DFT results

According to mBEEF, Mo2ReSSe5 (Cm) has a calculated band-gap energy of 0.00 eV.

According to HSE03, KLi2Sb (Fm-3m) has a calculated band-gap energy of 1.92 eV.

Experimentally, unstrained ZnS (phase not stated) has a band gap of 3.7 eV (bulk). According to HSE06, ZnS (R3m) (biaxial ε$_∥$ = +4.5%, (0001) plane) has a calculated band-gap energy of 2.84 eV.

At the revM06 level, InGa$_2$AlP$_4$ (P-4m2) (biaxially strained by +1% in the (001) plane, cell otherwise fixed) (remark: doubtful: the k-points may have missed a band edge, or a crossing of bands) shows a calculated band-gap energy of 3.40 eV.

At the AM05 level, Mg2CdSc6In3 (C2/m) (+1.2% biaxial strain in the (100) plane) shows a calculated band-gap energy of 0.00 eV.

At the DD-RSH-CAM level, thortveitite-type Sc$_2$Ge$_2$O$_7$ (biaxial ε$_∥$ = +1.5%, (100) plane) shows a calculated band-gap energy of 7.96 eV.

At the HSE12s level, LaFe$_2$Al (R-3m) (remark: doubtful: the cell isn't fully relaxed) shows a calculated band-gap energy of 0.00 eV.

At the LDA level, Na$_6$S$_2$Se (I4/mmm) shows a calculated band-gap energy of 2.33 eV.

According to HSE06, BaZrAs$_2$O$_8$ (C2/m) (same cell size and shape as BaTiAs$_2$O$_8$) has a calculated band-gap energy of 5.85 eV.

As measured, PtS2 (P-3m1) has a band gap of 0.95 eV (layer-type structure). At the DD-r2SCANH level, 1T-PtS2 (P-3m1) shows a calculated band-gap energy of 1.04 eV.

According to PBEsol, Pb$_8$S$_3$Se$_4$Te (R3m) has a calculated band-gap energy of 0.24 eV.

Measurements on MnB2 (P6/mmm) find a band gap of 0 eV (a metal, no gap). According to HISS, MnB$_2$ (Cmmm) (remark: not the ground state; doubtful: it relaxed to a cell whose proportions differ from the given one's by over 8%) has a calculated band-gap energy of 0.00 eV.

According to HSE06, CsPbBr$_3$ (Cmcm) (biaxial ε$_∥$ = +3.6%, (010) plane) has a calculated band-gap energy of 3.34 eV.

According to r2SCAN, ScB$_4$N$_5$ (I-4m2) (same cell size and shape as AlB$_4$N$_5$) has a calculated band-gap energy of 0.31 eV.

According to TPSSh, Pb2SnSTe2 (P3m1) has a calculated band-gap energy of 0.75 eV.

According to B3LYP, CsAlSe3 (Cc) (+1.6% biaxial strain in the (001) plane) has a calculated band-gap energy of 3.12 eV.

According to PBEsol0, CdHgZnSe$_3$ (Pmm2) (same cell size and shape as CdHgZnS$_3$) has a calculated band-gap energy of 1.85 eV.

According to PBEsol, SrCr2F6 (P-31m) has a calculated band-gap energy of 0.00 eV.

At the HSE06 level, Ba$_4$MgTe$_5$ (I4/mmm) shows a calculated band-gap energy of 1.91 eV.

According to vdW-DF2, Y$_4$SnN$_2$S (P-6m2) has a calculated band-gap energy of 0.00 eV.

At the r2SCAN+rVV10 level, Mg$_2$Cd$_3$S$_3$Se$_2$ (R3m) (biaxial ε$_∥$ = +3%, (0001) plane) shows a calculated band-gap energy of 1.45 eV.

At the OFR2 level, K$_2$ThSnS$_4$ (P2/m) (same cell size and shape as Tl$_2$ThSnS$_4$) shows a calculated band-gap energy of 1.34 eV.

According to rev-vdW-DF2, CdHg$_2$SnTe$_4$ (I-4) has a calculated band-gap energy of 0.32 eV.

At the HSE06 level, MgMnPt$_2$ (Pmmm) (at 3 gigapascals) shows a calculated band-gap energy of 0.00 eV.

According to GLLB-SC, Zn$_3$CdSSe$_2$Te (Cm) has a calculated band-gap energy of 1.52 eV.

According to HSE06, Sc$_4$HfRu (P4/mmm) has a calculated band-gap energy of 0.00 eV.

According to AK13, MgPb4S5 (Immm) has a calculated band-gap energy of 1.66 eV.

According to HSE06, LaHfPt$_2$Ge$_2$ (P-3m1) has a calculated band-gap energy of 0.00 eV.

At the HISS level, TaRh2B4 (Immm) (+1.5% uniaxial strain along [001]) shows a calculated band-gap energy of 0.00 eV.

According to HSE06, Cs$_3$KH$_4$O$_4$ (P1) has a calculated band-gap energy of 5.44 eV.

In experiments on unstrained BN (hexagonal, P63/mmc), the band gap is 5.8 eV (direct). According to DD-PBE0, BN (Fmm2) (biaxially strained by +2% in the (010) plane, cell otherwise fixed) has a calculated band-gap energy of 5.11 eV.

According to PBEsol+DMFT, CsKBaMnBr$_6$ (P3m1) has a calculated band-gap energy of 4.14 eV.